harmonic transition-state theory on RPBE//rev-vdW-DF2 gives the formation of HCHO* and an adsorbed hydrogen atom from CH₂OH* on silicon-terminated C49-type TiSi₂(021) (Miller indices for a < c < b) (remark: the surface itself rearranges) a log10 of the reverse rate constant in s⁻¹ at 300 °C, per site at unit coverages of 4.6.
harmonic transition-state theory on RPBE//rev-vdW-DF2 predicts that the reaction C2H6* → 2 CH3* on Mo(110) (remark: only an estimate, as no saddle converged) has a log10 of the reverse rate constant in s⁻¹ at 300 °C, per site at unit coverages of -6.7 and a log10 of the reactive sticking probability at 300 °C of -20.2.
harmonic transition-state theory on optB88-vdW//rev-vdW-DF2 predicts that the surface reaction WBr₅* + Al* ⟶ WBr₄* + AlBr* on the W(110) slab (remark: the same calculation in rev-vdW-DF2 missed its lab check on barriers; the saddle has no imaginary mode on a rigid slab; close to its periodic image, so may depend on the cell's size; further bonds break past the saddle) has a log10 of the reverse rate constant in s⁻¹ at 300 °C, per site at unit coverages of 5.2.
harmonic transition-state theory on optB88-vdW//rev-vdW-DF2 predicts that the reaction TiBr4* + AlI3* → AlBrI3* + TiBr3* on Al-terminated γ-TiAl(110) (remark: the same calculation in rev-vdW-DF2 missed its lab check on barriers; no saddle, as the path falls straight to the products; a reactant or product has no intact minimum) has a log10 of the reverse rate constant in s⁻¹ at 300 °C, per site at unit coverages of 5.7.
harmonic transition-state theory on r2SCAN+rVV10//rev-vdW-DF2 gives the reaction Cu(cyclo[CH2CH2CHCHCH2CHCHCH])(hfac)* → Cu(hfac)* + cyclo[CH2CH2CHCHCH2CHCHCH]* on Al-terminated θ-CuAl2(001) (hfac: hexafluoroacetylacetonate) (remark: the same calculation in rev-vdW-DF2 missed its lab check on barriers; the saddle has no imaginary mode on a rigid slab; further bonds break past the saddle) a log10 of the reverse rate constant in s⁻¹ at 300 °C, per site at unit coverages of -5.1.
harmonic transition-state theory on r2SCAN+rVV10//rev-vdW-DF2 gives the reaction CH3I* → CH3* + I* on Hf/N-terminated HfN(100) (remark: the same calculation in rev-vdW-DF2 missed its lab check on barriers; the program warned about an electronic state; no saddle, as the path falls straight to the products; a reactant or product has no intact minimum) a log10 of the reverse rate constant in s⁻¹ at 300 °C, per site at unit coverages of -11.6.
harmonic transition-state theory on r2SCAN+rVV10//rev-vdW-DF2 predicts that the reaction Si3H8* + F* → SiH3SiH2SiH2* + HF* on Si-terminated Mo5Si3(110) (remark: the same calculation in rev-vdW-DF2 missed its lab check on barriers; a bond is so stretched that an adsorbate may be little more than its pieces; only an estimate, as no saddle converged; a reactant or product has no intact minimum) has a log10 of the reverse rate constant in s⁻¹ at 300 °C, per site at unit coverages of 12.3.
harmonic transition-state theory on RPBE//rev-vdW-DF2 predicts that the reaction RuO(cymene)* → Ru(cymene)* + O* on Ru(10-15) (cymene: p-cymene) (remark: the barrier may be far too high, as the path may not begin at the reactant's lowest pose) has a log10 of the reverse rate constant in s⁻¹ at 300 °C, per site at unit coverages of 4.2.
harmonic transition-state theory on r2SCAN+rVV10//rev-vdW-DF2 predicts that the fragmentation of surface-bound Mo((CH₃)₃CNH)(NH₂) into Mo(NH₂) and (CH₃)₃CNH adsorbates on Mo/N-terminated beta-Mo₂N(001) (remark: the same calculation in rev-vdW-DF2 missed its lab check on barriers) has a log10 of the reverse rate constant in s⁻¹ at 300 °C, per site at unit coverages of 11.2.
harmonic transition-state theory on rev-vdW-DF2 predicts that splitting of Al(CH₃)₂Cl₂* into Al(CH₃)Cl₂* + CH₃* on the mixed aluminum/cobalt-terminated CoAl(110) surface (remark: this method missed its lab check on barriers; the barrier may be too low, as DFT didn't follow the whole path; no saddle, as the path falls straight to the products) has a log10 of the reverse rate constant in s⁻¹ at 300 °C, per site at unit coverages of 9.5.
harmonic transition-state theory on RPBE//rev-vdW-DF2 gives the reaction Ru(dmbd)(CO)3* → Ru(CO)3* + dmbd* on Al-terminated RuAl(100) (dmbd: 2,3-dimethylbutadiene) (remark: DFT didn't follow the whole path) a log10 of the reverse rate constant in s⁻¹ at 300 °C, per site at unit coverages of -16.2 and a log10 of the reactive sticking probability at 300 °C of -11.3.
harmonic transition-state theory on optB88-vdW//rev-vdW-DF2 gives the dissociation of adsorbed AlH₂ into adsorbed AlH and H on Pt(111) (remark: the same calculation in rev-vdW-DF2 missed its lab check on barriers) a log10 of the reverse rate constant in s⁻¹ at 300 °C, per site at unit coverages of 8.1.
harmonic transition-state theory on rev-vdW-DF2 predicts that CHCHCHCC(ads) → CHCHCH(ads) + C2(ads) on PtSi(011) with Si termination, axes b < a < c (remark: this method missed its lab check on barriers) has a log10 of the reverse rate constant in s⁻¹ at 300 °C, per site at unit coverages of 4.5.
harmonic transition-state theory on rev-vdW-DF2 predicts that the reaction I2* → 2 I* on Ru/Si-terminated CsCl-type RuSi(110) (remark: this method missed its lab check on barriers; no saddle, as the path falls straight to the products; a reactant or product has no intact minimum) has a log10 of the reverse rate constant in s⁻¹ at 300 °C, per site at unit coverages of 2.1.
harmonic transition-state theory on optB88-vdW//rev-vdW-DF2 predicts that the reaction Rh(EtCp)(CO)2* + O* → Rh(cyclo[C(CHCH3)CHCHCHCH])(CO)2* + OH* on Rh(111) (remark: the same calculation in rev-vdW-DF2 missed its lab check on barriers; a ligand is bound by another atom than usual; the barrier may be too low, as DFT didn't follow the whole path) has a log10 of the reverse rate constant in s⁻¹ at 300 °C, per site at unit coverages of 3.3.
harmonic transition-state theory on RPBE//rev-vdW-DF2 predicts that the bond scission of adsorbed SiH₃SiHSiH₃ that gives SiH₃SiH* and SiH₃* on the Si-terminated (101̄2) surface of TaSi₂ (remark: the saddle has no imaginary mode on a rigid slab; the saddle is mainly another motion than the bond's breaking; further bonds break past the saddle) has a log10 of the reverse rate constant in s⁻¹ at 300 °C, per site at unit coverages of 5.9.